Calculated properties

## bare Pd(111) facet, reaction N2H4 → NHNH2* + H* (dissociative adsorption), 1.05 nm² cell
r²SCAN+rVV10 results
remark: r2SCAN+rVV10's magnetism here may be an artefact
transition-state interatomic distance of the H–N bond broken in the reaction: 1.61 Å
lower bound on the imaginary mode frequency at the first-order saddle point: 779 cm⁻¹